Calculated properties

DFT-r2SCAN gives Cd₃S₂Te in Cc a volume of 28.4 Å³ per atom.